Calculated properties

RPBE-D3//r2SCAN+rVV10 predicts that EtNH2 adsorbed on β-Si3N4(0001) with 6.0 NH2 and 6.0 NH per nm² (associative (non-dissociative) adsorption at 0.67 nm⁻²) (remark: not checked against measurements) has an adsorption energy (negative if bound) of -0.41 eV.